Calculated properties

PBE+D4 predicts that a (11-20) slab of CdMgSSe (R3m) (4.2 Å film) has an ionization potential of 6.20 eV. r2SCAN gives a (11-20) slab of InN2Sc (R-3m) (6.5 Å film) a theoretical band gap of 0.25 eV. PBE predicts that Cd2Ga2GeO8Zn (Cm) has a density of 6.122 g/cm³, a mean distance to the nearest neighbour of 1.982 Å, a lattice constant a of 17.79 Å, a lattice constant b of 3.281 Å, a lattice constant c of 5.896 Å and a β of the conventional cell of 96.56 °. PET-OMat-S (machine-learned potential) gives CNNbZr (P4/mmm) a volume of 11.8 Å³ per atom. PBE gives AlB2Ga2P5 (R3m) a theoretical band gap of 0.73 eV. RPBE gives a (10-11) slab of InLuO3 (R-3) (9.2 Å film) a surface energy of 1.53 J/m². LDA gives a (100) slab of Al5In2 (C2/m) (4.5 Å film) (remark: doubtful) a density of states within about 0.2 eV of the Fermi level of 0.550 states/eV per atom. PBEsol predicts that a (110) slab of PbZn (Pm-3m) (15.5 Å film) has a theoretical band gap of 0.00 eV. When bulk CSi (4H, P63mc) is measured, the band gap is 3.26 eV (below 5 K). PW91 predicts that a (10-10) slab of 4H-CSi (8.0 Å film, hydrogen-capped) has a theoretical band gap of 2.78 eV. PBE gives a (100) slab of C5Ta4W (I4/m) (7.1 Å film) a surface energy of 2.02 J/m². SevenNet-0 (machine-learned potential) predicts that AlB2MnV (Amm2) has a shear modulus (Hill average) of 58.19 GPa, a Young's modulus (Hill average) of 160.0 GPa, a Poisson's ratio (Hill average) of 0.375, a longitudinal speed of sound in a polycrystal of 7.395 km/s, a transverse speed of sound in a polycrystal of 3.311 km/s and an elastic Debye temperature of 522.0 K. PBE gives TiHf2NbO8 (C2/m) a net magnetic moment of 0.08 μB per atom. MACE-MPA-0 (machine-learned potential) predicts that HoScSb2 (R-3m) has an elastic constant C44 of 52.22 GPa, a Poisson's ratio (Hill average) of 0.243, a longitudinal speed of sound in a polycrystal of 4.109 km/s, a transverse speed of sound in a polycrystal of 2.393 km/s and an elastic Debye temperature of 262.1 K. r2SCAN predicts that Zr substituting for Ta (site 1 of 2) in Ta4NbVC4 (C2/m) (25% Zr) has a lattice constant a of 14.97 Å, a lattice constant b of 3.153 Å, a lattice constant c of 5.464 Å, a mean distance from the doped site to its 3 nearest neighbours of 2.260 Å and a change in volume per atom of 3.216 %. PBE predicts that a (010) slab of AlGaN2 (Cm) (7.9 Å film) has a mean distance to the nearest neighbour of 1.871 Å, a distance between the film's outermost nuclei of 6.437 Å and a shortest distance between two atoms of 1.794 Å. r2SCAN predicts that a (11-20) slab of AlGaNP (R3m) (6.9 Å film) has an ionization potential of 4.96 eV. LDA predicts that the (11-20) surface of TlBiSeTe (R3m) (4.3 Å film) has a surface energy of 0.36 J/m². In experiments on TiN (Fm-3m), the work function is 3.74 eV (approximate value). rev-vdW-DF2 gives the (001) surface of rock-salt TiN (Fm-3m) (14.9 Å film) a work function of 3.18 eV. rev-vdW-DF2 predicts that the neutral sulfur vacancy (V_S) (6-fold site) in Nb3S4 (P6_3/m) (28-atom cell) has a density of states within about 0.4 eV of the Fermi level of 0.487 states/eV per atom. PBE predicts that O substituting for N (site 2 of 2) in δ-MoN (P63mc) (1 in 16) has a lattice constant a of 5.740 Å, a lattice constant c of 5.695 Å, a mean distance from the doped site to its 6 nearest neighbours of 2.251 Å and a change in volume per atom of 0.252 %. PBE predicts that a (100) slab of orthorhombic GeN2Zn (11.0 Å film) has an electron affinity of 4.46 eV. PBEsol gives a (110) slab of chalcopyrite AlCuTe2 (6.4 Å film) an electron affinity of 5.00 eV. r2SCAN+rVV10 gives Cl3Cs2F3Si (Fmm2) a mean electron effective mass of 0.55 electron masses. PBE gives the (11-20) surface of Al2PAs (P3m1) (6.0 Å film) an electron affinity of 4.46 eV. r2SCAN gives tungsten incorporated on the titanium sublattice (W_Ti) in Ir2TiZn (Fm-3m) (25% W) (remark: doubtful) a density of states within about 0.4 eV of the Fermi level of 0.557 states/eV per atom. PBEsol predicts that the neutral hafnium vacancy (V_Hf) in CoHfSi (Imm2) (under -0.75% of biaxial strain in the (110) plane (on the ordered crystal's own axes), 24-atom cell) has a mean outward shift of the defect site's first shell of neighbours of -0.967 Å and a largest shift of a host atom of 0.986 Å. r2SCAN predicts that the neutral copper vacancy (V_Cu) in delafossite CuLaO2 (under -1.5% of biaxial strain in the (0001) plane (on the ordered crystal's own axes), 28-atom cell) has a net spin moment of the cell of 1 μB and a largest spin moment on one atom of 0.101 μB. PBEsol predicts that cubic CsPbBr3 (Pm-3m) has a formation energy of -1.40 eV per atom. PBE+D3(BJ) predicts that indium incorporated on the molybdenum sublattice (In_Mo) in MoSSe3W (P3m1) (1 in 4) (remark: doubtful) has a net spin moment of the cell of 0.446 μB and a largest spin moment on one atom of 0.092 μB. r2SCAN gives the (11-20) surface of AlBAsSb (R3m) (3.9 Å film) (remark: doubtful: it includes the strain energy of another functional's geometry) a surface energy of 0.17 J/m². PBE gives a (100) slab of LaP4Y3 (I4/mmm) (8.7 Å film) a surface energy of 0.66 J/m². PBEsol gives Zn3SeTe2 (Imm2) a lowest optical phonon at the zone centre (negative if imaginary) of 48.13 cm⁻¹.